{"compound": "cubic ordered In0.25Al0.75As", "space_group": "P-43m", "system": "Ta substituting for In, alloy with ordered site occupancies", "method": "DD-RSH-CAM", "d_NN(Ta–As) at q = +2 [Å]": 2.48, "tantalum displacement from the lattice site in the +2 charge state [Å]": 0.03, "d_NN(Ta–As) at q = +1 [Å]": 2.51, "tantalum displacement from the lattice site in the +1 charge state [Å]": 0.02, "d_NN(Ta–As) at q = 0 [Å]": 2.54, "tantalum displacement from the lattice site in the 0 charge state [Å]": 0.01}